First-principles data

isolated Mo atom adsorbed on Cu(111) covered by two pseudomorphic Ru overlayers by transition-state theory on RPBE (remark: not checked against measurements; the adatom is partly embedded, or the surface buckles under it; probably depends on the cell's size; the added element's arrangement is assumed; the prefactor is assumed, and may be tenfold off) → Γ_ex per path for adatom exchange with a surface atom at 25 °C 3e-10 s⁻¹, Γ_ex per path for adatom exchange with a surface atom at 100 °C 1.2e-05 s⁻¹, Γ_ex per path for adatom exchange with a surface atom at 250 °C 2.1 s⁻¹, Γ_ex per path for adatom exchange with a surface atom at 400 °C 1800 s⁻¹